DFT results

Calculations on the reaction Ti-O + NH3 → Ti-NH2 + H-O of one molecule with one Ti-O bond in non-crystalline SrTiO$_3$ (at one 1.98 Å bond picked for a low transition state and for a low product, with the attacked Ti bonded to 5 O, and the leaving O to 3 Ti and 1 Sr at angles of 96°, 107° and 156° to the bond) with PBE0-D3(BJ) on r²SCAN+rVV10 geometries (remark: a learned potential made the glass; the attacked bond doesn't fully break) yield a calculated supercell bandgap at the Γ point in the transition state of 5.53 eV and a calculated band gap E$_g$ of the simulation cell (Γ point, product) of 5.55 eV.
Calculations on the reaction Si-CH3 + CH3OH → Si-OCH3 + CH4 of one molecule with one Si-CH3 bond in organosilicate glass (SiCOH) in porous form (methyl:Si = 2:3, cell formula Si$_{27}$C$_{18}$O$_{45}$H$_{54}$) (at one 1.84 Å bond picked for a low transition state, with the attacked Si bonded to 3 O and 1 C, and the leaving C to 3 H and 1 Si at angles of 111°, 111° and 112° to the bond) with PBE0-D3(BJ) on r²SCAN+rVV10 geometries (remark: the glass is a bond-switching model) yield a calculated band gap at Γ of the host cell before the molecule is added of 7.70 eV, a calculated zone-centre energy gap of the cell before the neighbouring molecule reacts of 6.65 eV, a calculated supercell bandgap at the Γ point in the transition state of 6.58 eV and a calculated band gap E$_g$ of the simulation cell (Γ point, product) of 7.51 eV.
Calculations on the reaction Si-O + HCl → Si-Cl + H-O of one molecule with one Si-O bond in non-crystalline Zn$_2$SiO$_4$ (at one 1.65 Å bond picked for a low transition state, with the attacked Si bonded to 4 O, and the leaving O to 1 Si and 3 Zn at angles of 89°, 121° and 123° to the bond) with PBE0-D3(BJ) on r²SCAN+rVV10 geometries (remark: a learned potential made the glass; the molecule splits at another bond first; the attacked bond doesn't fully break) yield a calculated band gap E$_g$ of the simulation cell (Γ point, product) of 4.89 eV.
Calculations on the reaction W-O + HBr → W-Br + H-O of one molecule with one W-O bond in non-crystalline WO$_3$ (at one 1.91 Å bond picked as typical, with the attacked W bonded to 5 O, and the leaving O to 2 W at an angle of 108° to the bond) with r²SCAN+rVV10 (remark: a learned potential made the glass; its cells are open ones, with large voids) yield a calculated band gap at Γ of the host cell before the molecule is added of 2.69 eV and a calculated zone-centre energy gap of the cell before the neighbouring molecule reacts of 2.37 eV.
Calculations on the reaction Al-O + H2 → Al-H + H-O of one molecule with one Al-O bond in non-crystalline Al$_2$SiO$_5$ (at one 1.74 Å bond picked as typical, with the attacked Al bonded to 4 O, and the leaving O to 3 Al at angles of 100° and 129° to the bond) with r²SCAN+rVV10 (remark: a learned potential made the glass; the attacked bond doesn't fully break) yield a calculated band gap E$_g$ of the simulation cell (Γ point, product) of 4.26 eV.
Calculations on the reaction Si-O + HCl → Si-Cl + H-O of one molecule with one Si-O bond in borosilicate glass with an atomic ratio B:Si = 4:15 (modeled as Si$_{30}$B$_8$O$_{72}$) (at one 1.63 Å bond picked for a low product, with the attacked Si bonded to 4 O, and the leaving O to 1 B and 1 Si at an angle of 137° to the bond) with PBE0-D3(BJ) on r²SCAN+rVV10 geometries (remark: the glass is a bond-switching model) yield a calculated band gap at Γ of the host cell before the molecule is added of 8.28 eV, a calculated zone-centre energy gap of the cell before the neighbouring molecule reacts of 7.76 eV, a calculated supercell bandgap at the Γ point in the transition state of 7.36 eV and a calculated band gap E$_g$ of the simulation cell (Γ point, product) of 8.33 eV.
With PBE0-D3(BJ) on r²SCAN+rVV10 geometries, we obtain for the reaction Ta-O + H2S → Ta-SH + H-O of one molecule with one Ta-O bond in non-crystalline Ta$_2$O$_5$ (at one 2.01 Å bond picked for a low transition state, with the attacked Ta bonded to 5 O, and the leaving O to 3 Ta at angles of 100° and 141° to the bond) (remark: a learned potential made the glass) a calculated band gap at Γ of the host cell before the molecule is added of 5.52 eV and a calculated zone-centre energy gap of the cell before the neighbouring molecule reacts of 4.74 eV.
Calculations on the reaction Mg-O + HF → Mg-F + H-O of one molecule with one Mg-O bond in amorphous MgAl2O4 (at one 2.2 Å bond picked as typical, with the attacked Mg bonded to 5 O, and the leaving O to 2 Al and 2 Mg at angles of 90°, 95° and 106° to the bond) with PBE0-D3(BJ) on r²SCAN+rVV10 geometries (remark: a learned potential made the glass; the molecule falls apart with no barrier) yield a calculated band gap E$_g$ of the simulation cell (Γ point, product) of 6.04 eV.
With r²SCAN+rVV10, we obtain for the reaction In-O + H2 → In-H + H-O of one molecule with one In-O bond in amorphous In2O3 (at one 2.13 Å bond picked for a low transition state, with the attacked In bonded to 5 O, and the leaving O to 4 In at angles of 102°, 112° and 141° to the bond) (remark: a learned potential made the glass; reducing the cations instead may be far more favourable) a calculated supercell bandgap at the Γ point in the transition state of 1.10 eV and a calculated band gap E$_g$ of the simulation cell (Γ point, product) of 0.91 eV.
With PBE0-D3(BJ) on r²SCAN+rVV10 geometries, we obtain for the reaction Ge-Se + NH3 → Ge-NH2 + H-Se of one molecule with one Ge-Se bond in non-crystalline GeSe$_2$ (at one 2.37 Å bond picked for a low transition state, with the attacked Ge bonded to 4 Se, and the leaving Se to 2 Ge at an angle of 101° to the bond) (remark: a learned potential made the glass; a higher saddle may lie on the way) a calculated supercell bandgap at the Γ point in the transition state of 2.36 eV.
Calculations on the reaction Si-H + HBr → Si-Br + H2 of one molecule with one Si-H bond in amorphous Si$_{40}$C$_{44}$H$_{60}$ (SiC:H, [H] = 42 at.%) (at one 1.49 Å bond picked for a low product, with the attacked Si bonded to 1 H and 3 C, and the leaving H to 1 Si) with PBE0-D3(BJ) on r²SCAN+rVV10 geometries (remark: the glass is a bond-switching model) yield a calculated band gap at Γ of the host cell before the molecule is added of 4.57 eV, a calculated zone-centre energy gap of the cell before the neighbouring molecule reacts of 4.54 eV, a calculated supercell bandgap at the Γ point in the transition state of 4.37 eV and a calculated band gap E$_g$ of the simulation cell (Γ point, product) of 4.55 eV.
With PBE0-D3(BJ) on r²SCAN+rVV10 geometries, we obtain for the reaction Mg-O + H2 → Mg-H + H-O of one molecule with one Mg-O bond in non-crystalline MgSiO$_3$ (at one 2.21 Å bond picked as typical, with the attacked Mg bonded to 5 O, and the leaving O to 2 Si and 1 Mg at angles of 90° and 120° to the bond) (remark: a learned potential made the glass) a calculated band gap at Γ of the host cell before the molecule is added of 6.18 eV, a calculated zone-centre energy gap of the cell before the neighbouring molecule reacts of 6.08 eV and a calculated band gap E$_g$ of the simulation cell (Γ point, product) of 5.83 eV.